Within DFT-r2SCAN, Sr at the K position (SrK) (8-fold site) in K3ZnF6 in I4/m (site fraction 1/9) is found to have a lattice parameter a of 6.020 angstrom, a cell length c of 8.894 angstrom, an average nearest-neighbor distance at the 8-coordinate dopant site of 2.722 angstrom and a volumetric strain based on volume per atom of -0.403 %.

Within r2SCAN+SOC, the (11-20) surface of beta-Nb2C in P-31m (8.1 Å film) is found to have a work function of 3.3 eV.

Within DFT-r2SCAN, Cd at the In position (CdIn) (site 2 of 3) in Ag3CuIn4Te8 in P-4 (site fraction 1/8) is found to have a lattice parameter a of 6.391 angstrom, a cell length c of 12.91 angstrom, an average nearest-neighbor distance at the 4-coordinate dopant site of 2.830 angstrom and a volumetric strain based on volume per atom of -0.475 %.

La3Pd2Ag in R-3c was studied in DFT-PBEsol, where its N(E) within ~0.4 eV of EF equals 0.897 states/eV per atom.